Computed values

LAK on r2SCAN geometries predicts that a Zn atom (bonded to 5 O; 3.50 Å from the defect) at an O vacancy holding one H (charge +1; as H on metal; the missing O was bonded to 2 In, 1 Ga and 1 Zn; nearest metals Ga at 1.8 Å, In at 2.2 Å, In at 2.6 Å, Zn at 3.6 Å and Zn at 3.7 Å) in InGaZnO4 (amorphous, low density, 5.53 g/cm³) (remark: such values missed their lab check; a learned potential made the glass; includes a lasting rearrangement of the glass; the sign means little, as η is near 1) has a ⁶⁷Zn C_Q of -18.6 MHz.